Within HSE06, Sr2PtAl (R3m, no. 160) is found to have an average volume per atom of 34.3 Å³ per atom.

Ga2AlInP4 (Amm2, no. 38) was studied in MACE-MPA-0 (machine-learned potential), where its average volume per atom equals 22.3 Å³ per atom.